Within HSE06 ΔSCF on r2SCAN+rVV10 geometries, an N atom (bonded to 2 C and Zr) of intact adsorbed ZrCp(NMe2)3 on bare (-111) surface of monoclinic HfO<sub>2</sub> (coverage 0.76 per nm²) (remark: not checked against measurements) is found to have a N 1s core-level shift (CLS) vs. gas-phase CpZr(NMe2)3 N bonded to 2 C and Zr, mean of 3 alike atoms of -0.32 eV.

Within GGA-PBEsol, the band of the Ir-F stretch of F bonded to Ir (one mode per cell) at the reacting site before the step F* + H* → HF (earlier: HF dissociates at a bond to H) on Ir(111) (clean) (1.0 nm² cell) is found to have a bond length averaged over the stretching bonds of 1.947 Å.

hydrolysis of the W–O bond in the WO<sub>3</sub> cluster model WO<sub>2</sub>(OH)-OWO<sub>2</sub>OH by H2O in aqueous solution (3 further explicit waters, in pure water, hydrolysis) was studied in ωB97M-V/C-PCM//B3LYP-D4 (remark: this method missed its lab check; includes the metal's uptake of water; the metal may hold too few waters; forms with a further bridge, which can be much lower, were left out), where its Gibbs free energy of the reactant complex relative to the separated reactants at 25 °C equals -79.2 kJ mol⁻¹, its Gibbs free energy of activation for W–O bond cleavage at 25 °C relative to the separated reactants equals -43.6 kJ mol⁻¹ and its Gibbs energy ΔG of the post-reactive complex relative to the reactants at infinite separation (25 °C) equals -44.9 kJ mol⁻¹.

An ordered monolayer of the carboxylic acid C19H38O2 (R-COOH → RCOO* + ½ H2, R = octadecyl) on unmodified ruthenium (0001) (4.54 molecules per nm², 2 per cell) was studied in rev-vdW-DF2 (remark: this kind of calculation missed its lab check; such tilts were far too large), where its average inclination of the tails to the substrate normal equals 38.5 °.

Within r²SCAN, an O atom (bonded to 2 Ga and 1 Zn; 3.23 Å from the defect) at an O vacancy (charge +2; the missing O was bonded to 3 Ga; nearest metals Ga at 1.7 Å, Ga at 2.4 Å, Ga at 2.7 Å, Ga at 2.9 Å and Ga at 3.2 Å) in amorphous Ga-Zn oxide (Ga:Zn = 5:1) (remark: such values missed their lab check; a learned potential made the glass) is found to have an oxygen-17 quadrupolar coupling C_Q of 5.29 MHz and an EFG asymmetry parameter η of 0.41.

Within LC-ωPBE-D3(BJ)/SMD//B3LYP-D4, the aqueous cleavage of the Si-O bond of Si(OSiH3)2Cl-OSiH3 (a cluster model of SiO2) by H3PO4 (3 further explicit waters, etchant at 1 mol/L, associative path) (remark: this method missed its lab check) is found to have a ΔG(INT) vs. separated reactants (adduct, 25 °C) of 39.0 kJ mol⁻¹.

gaseous MgI(NH2) (name: amidoiodomagnesium) was studied in binary-encounter-Bethe (BEB) theory on G0W0 levels//ωB97X-D3(BJ) (remark: not checked against measurements), where its total electron-impact ionization cross section at 70 eV equals 11.3 Å², its total electron-impact ionization cross section at 100 eV equals 10.4 Å², its total electron-impact ionization cross section at 200 eV equals 7.63 Å², its total electron-impact ionization cross section at 500 eV equals 4.23 Å² and its total electron-impact ionization cross section at 1000 eV equals 2.50 Å².

Within r²SCAN, Sb diffusion along the Σ5(210)[001] STGB in fcc Rh (remark: this method missed its lab check) is found to have an excess energy of Sb on a substitutional site over the most favorable Sb configuration there of 0.00 eV, an energy of substitutional Sb paired with an Rh-site vacancy, relative to the lowest-energy Sb state there of 0.50 eV and a relative energy of the Sb interstitial or interstitialcy, referenced to the most stable Sb state there of 1.14 eV.

Substitutional Sb on the Zn site (SbZn) in ZnTe (F-43m) (net spin 1 μB at charge 0 and 0 μB at charge -1) was studied in r²SCAN (remark: such values missed their lab check), where its E<sub>rel</sub> (q = 0, from the q = -1 geometry) equals 0.67 eV and its E<sub>rel</sub> (q = -1, from the q = 0 geometry) equals 0.50 eV.

Within B2GP-PLYP-D3(BJ)//ωB97X-D3(BJ), gaseous CrO2Cl2 (name: dichlorodioxochromium) (remark: not checked against measurements; the double hybrid and the other functionals disagree; spin-contaminated; this method's vertical and adiabatic electronic energies are in an impossible order, so at least one is poor) is found to have a vertical EA of 1.69 eV and an EA (adiabatic) of 1.48 eV.

The band of the Mo-O stretch of O bonded to Mo (mixed with the Si-O stretch of O bonded to Mo and Si; the higher in wavenumber of 2 such; one mode per cell) at the reacting site after the step O-MoOCl3* + H → O-MoOCl2* + HCl (earlier: MoOCl4 binds at O-H and loses Cl as HCl) on α-cristobalite SiO<sub>2</sub>(101) surface with 4.9 single silanol groups per nm² (1.6 nm² cell) was studied in rev-vdW-DF2 (remark: such values missed their lab check in r2SCAN+rVV10; the product may have lower forms), where its ω<sub>harm</sub> equals 1019 cm-1.

Within RPBE//r2SCAN+rVV10, the reaction Si-H* + CoCp(CO)2 → Si-Co(CO)2* + CpH (ligand exchange on a hydrogen-ended surface) on Si(100)-2×1 with both atoms of every dimer capped by a single H (1.18 nm² cell) (remark: not checked against measurements) is found to have an adsorption energy before reaction (negative if bound) of 0.34 eV, a reaction energy with both reactants and products at infinite separation of 0.63 eV, an energy of the adsorbed products relative to the separated reactants, before desorption of 0.49 eV and a desorption energy of the volatile product of 0.15 eV.